| Compound | System | Theory | Remark | Spin population summed over all Hf atoms [electrons] | Spin population summed over all Li atoms [electrons] | Spin population summed over all N atoms [electrons] | Spin population summed over all O atoms [electrons] |
|---|---|---|---|---|---|---|---|
| m-HfO2 | (N_{O}–Li_{i}) defect complex, charge +1, spin 1/2, on the O site with 3 Hf at a mean 2.08 Å, about C1 symmetry | DD-PBE0 on HSE06 geometries | this charge is never the stable one | 0.00 | 0.00 | 0.84 | 0.16 |